Computed values

According to harmonic transition-state theory on rev-vdW-DF2, the reaction Rh(CH2CHCHCH2)(Cp)* + O* → Rh(Cp)* + CH2CHCHCH2O* on Rh(111) (remark: this method missed its lab check on barriers; an adsorbate's ring lies on the surface, and has nearly left its metal; DFT didn't follow the whole path) has a log₁₀(k1/s⁻¹), forward step, per site with θ = 1 for each adsorbed reactant, T = 200 °C of -9.6, a log₁₀(k1/s⁻¹), forward step, per site with θ = 1 for each adsorbed reactant, T = 300 °C of -5.8 and a log₁₀(k1/s⁻¹), forward step, per site with θ = 1 for each adsorbed reactant, T = 400 °C of -3.1.
At the harmonic transition-state theory on rev-vdW-DF2 level, the reaction Ru(C2H5)Cp(CO)2* → Ru(C2H5)(CO)2* + (Cp)* on Ru(0001) precovered with 1.9 (Cp) per nm² (supercell area of 1.59 nm²) (remark: this method missed its lab check on clean surfaces' barriers; DFT didn't follow the whole path; may be too fast, as any rise to the separated fragments isn't counted) shows a log10 of the forward rate constant in s⁻¹ at 200 °C of 4.3, a log10 of the forward rate constant in s⁻¹ at 300 °C of 5.8, a log10 of the forward rate constant in s⁻¹ at 400 °C of 6.9 and a log₁₀ of the reaction probability per gas-surface collision at 300 °C, without blocking by the layer of 0.0.
According to harmonic transition-state theory on rev-vdW-DF2, I atom transfer from adsorbed AlFI₂ to the Al-terminated NiAl(100) surface, leaving AlFI* (remark: this method missed its lab check on barriers; no saddle, as the path falls straight to the products) has a log10 of the forward rate constant in s⁻¹ at 200 °C of 13.0, a log10 of the forward rate constant in s⁻¹ at 300 °C of 13.1, a log10 of the forward rate constant in s⁻¹ at 400 °C of 13.0, a log10 kb (s⁻¹ per site, unit coverages) at 300 °C of 11.3 and a log10 of the reactive uptake coefficient per gas-surface collision at T = 300 °C of 0.0.
At the harmonic transition-state theory on RPBE//rev-vdW-DF2 level, the elementary step H₂* → 2H* on Ir(211) with a H precoverage of 9.1 × 10¹⁴ atoms/cm² (supercell area of 1.09 nm²) (remark: a stray imaginary mode, so a lower structure may lie near; the saddle is mainly another motion than the bond's breaking) shows a log10 of the forward rate constant in s⁻¹ at 200 °C of 8.4, a log10 of the forward rate constant in s⁻¹ at 300 °C of 8.8, a log10 of the forward rate constant in s⁻¹ at 400 °C of 9.1, a log10 kb (s⁻¹ per site, unit coverages) at 300 °C of 7.4 and a log₁₀ of the reaction probability per gas-surface collision at 300 °C, without blocking by the layer of -2.9.
At the harmonic transition-state theory on optB88-vdW//rev-vdW-DF2 level, the reaction Ru(EtCp)2* → Ru(EtCp)* + (EtCp)* on Al-terminated RuAl(100) precovered with 2.5 CH3 per nm² (1.61 nm² cell) (remark: the same calculation in rev-vdW-DF2 missed its lab check on clean surfaces' barriers; the saddle has no imaginary mode on a rigid slab; DFT didn't follow the whole path; may be too fast, as any rise to the separated fragments isn't counted) shows a log10 of the forward rate constant in s⁻¹ at 200 °C of -10.6, a log10 of the forward rate constant in s⁻¹ at 300 °C of -6.7, a log10 of the forward rate constant in s⁻¹ at 400 °C of -3.9 and a log₁₀ of the reaction probability per gas-surface collision at 300 °C, without blocking by the layer of -13.7.